Computed values

crystal  system  theory  remark  result
gas-phase silylation reaction Al(CH3)2Cl + SiH2Cl2 → Al(SiHCl2)(CH3)Cl + CH4  -  transition-state theory with Eckart tunneling on PBE0-D3(BJ)//ωB97X-D3(BJ)  not checked against measurements  decadic logarithm of the reaction rate constant in cm³ per molecule per second at 100 °C in the high-pressure limit -30.4; decadic logarithm of the reaction rate constant in cm³ per molecule per second at 200 °C in the high-pressure limit -27.2; decadic logarithm of the reaction rate constant in cm³ per molecule per second at 300 °C in the high-pressure limit -25.0; decadic logarithm of the reaction rate constant in cm³ per molecule per second at 400 °C in the high-pressure limit -23.4
Ru(0001), with a quarter layer of O in hcp hollows (2×2)  F atom (in a molecule with no bond to the surface; bonded to Cl; F-Cl 1.70 Å) of intact adsorbed ClF3, coverage 0.99 per nm²  r2SCAN on r2SCAN+rVV10 geometries  partly dissociated, with a bond stretched by over 18%; at best metastable, as a reacted form is lower  F Bader charge (ground state) -0.40 e